SnHfSi₂O₈ (I-4m2), biaxial ε∥ = -0.5%, (001) plane / DFT-PBEsol / E(ε) − E(0): 0.738 meV per atom / average in-plane stress (tensile positive): -1.892 GPa
BiSbO₄ (P2₁/c) / PBE+D3(BJ) / mh* (harmonic average over directions): 1.185 m0
Co-Ag-Cu compound CoAgCu₆ (P4/mmm) / DFT-PBEsol / net magnetization: 0.14 μB per atom
Cu-In compound Cu₃In₄ (I4/mmm) / DFT-PBEsol / formation energy per atom: 0.05 eV per atom
Ti₃Ta₂Nb₂N₇ (titanium tantalum niobium nitride) (R3m), at a pressure of 3 GPa / rSCAN / mean atomic volume: 10.1 Å³/atom
SnSi₂O₆ (C2), uniaxially strained by -1.5% along [100] / rigid-ion Morse (force field) / mean atomic volume: 14.7 Å³/atom
Al₃In₂P₂As₃ (Cm) / DFT-PBE / shortest Al–neighbor distance in the first coordination shell: 2.368 Å / first-shell Al bond distance (max.): 2.493 Å
Hg₃S₂Se (P3m1) / MACE-MPA-0 (machine-learned potential) / incompressibility: 44 GPa
hexagonal Rb₃As, biaxial ε∥ = -1%, (0001) plane / DFT-PBE / calculated band gap: 0.00 eV
Mn-Fe-Pt-Ni compound MnFe₄Pt₂Ni₃ (Pm), uniaxially strained by -0.5% along [010] / DFT-PBE / mean atomic volume: 12.6 Å³/atom
Al2Se3 (P61) / DFT-PBEsol / calculated band gap: 2.15 eV [lab value: Al2Se3 (α): band gap 3.1 eV]
Sc₂GeHfO₇ (Cm), +2% biaxial strain in (001), no Poisson relaxation / revTPSS (remark: doubtful) / average electron effective mass: 1.55 m0
zincblende SiGe / optB88-vdW / incompressibility: 71 GPa
Li₂BiNbO₆ (lithium bismuth niobium oxide) (R-3) / DFT-PBE / mh* (harmonic average over directions): 2.002 m0
TiSi (titanium silicide) (Cmmm), biaxial ε∥ = -1.5%, (001) plane / PET-OMAD-S (machine-learned potential) / E(ε) − E(0): 5.011 meV per atom / average in-plane stress (tensile positive): -3.827 GPa
Sc₃In₂N₅ (scandium indium nitride) (I4/mmm), biaxial ε∥ = +1%, (001) plane / DFT-PBE / E(ε) − E(0): 2.389 meV per atom / average in-plane stress (tensile positive): 3.095 GPa